Simulation summary

At the rev-vdW-DF2 level, the band of the Zn-C stretch of CH2 bonded to C and Zn (mixed with the bend of OH bonded to Hf and Si; one mode per cell) at the reacting site after the step Hf-O-H* + ZnEt2 → Hf-O-ZnEt* + C2H6 (earlier: HfCl4 binds at O-H and loses Cl as HCl, then H2O replaces the grafted group's Cl with OH, releasing HCl (three times)) on hydroxylated α-cristobalite SiO$_2$(101) (single silanols, 4.9 OH/nm²) (1.6 nm² cell) (remark: such values missed their lab check in r2SCAN+rVV10; the product may have lower forms; less sure, as it couples to atoms that were held) shows a harmonic wavenumber of 490 cm^-1.